PBEsol ΔSCF on r²SCAN+rVV10 geometries run on bare m-HfO₂(001) surface, S atom (in SH; bonded to H, and to Hf of the surface; accepting an H bond from O) of reacted H2S (split into SH (on Hf) and H (on O)), at a coverage of 0.95/nm² (remark: its lab check passed, but had no case like this; the surface is metastable, as it has a lower form; other products may be lower) finished: S 2p3/2 binding energy (referenced to the vacuum level of the adsorbate-free surface, calibrated to one measured line) = 167.76 eV
PBEsol ΔSCF on r²SCAN+rVV10 geometries run on Ru(0001), with a quarter layer of O in hcp hollows (2×2), S atom (bonded to H and C, and to Ru of the surface; donating an H bond to O) of intact adsorbed HexSH, coverage 0.99 per nm² (remark: its lab check passed, but had no case like this) finished: S 2p3/2 core-level binding energy (CLBE, Fermi-level reference, aligned to one measured peak) = 163.32 eV